We ran DFT (r2SCAN) on MgIrO<sub>4</sub> (#30) and found that its average frequency weighted by the Mg partial VDOS is 313 1/cm, its average frequency weighted by the Ir partial VDOS is 204 1/cm and its average frequency weighted by the O partial VDOS is 472 1/cm.

We ran r²SCAN with spin–orbit coupling on electrons in CaMgGe2O6 (C2/c) and found that its thermoelectric power at 600 K and a carrier density of 1e+18 cm⁻³ is -469 μV/K, its thermoelectric power at 600 K and a carrier density of 1e+19 cm⁻³ is -275 μV/K and its thermoelectric power at 600 K and a carrier density of 1e+20 cm⁻³ is -108 μV/K.

We ran DFT (r2SCAN) on La2Ta2O7F2 (C2/m) and found that its phonon cutoff frequency is 964 1/cm, its frequency of the highest longitudinal optical (LO) mode at the Γ point is 964 1/cm, its ⟨ω<sub>ph</sub>⟩ is 319 1/cm, its equivalent Debye temperature for the first phonon frequency moment is 612 K, its largest gap in the vibrational density of states (VDOS) is 16 1/cm and its energy of zero-point lattice vibrations is 59.3 meV atom⁻¹.

We ran DFT (r2SCAN) on Ba<sub>2</sub>Sb (#139) and found that its plasma energy ħω_p is 1.9 eV, its rms electron speed at E<sub>F</sub> is 0.38 ×10⁶ m/s, its density of states at the Fermi level for both spins is 0.43 per eV per atom, its total e–ph coupling constant is 0.37, its transport e-ph coupling strength (λ<sub>tr</sub>) is 0.42 and its phonon energy at 50% of the integrated transport EPC strength λ<sub>tr</sub> is 5.5 meV.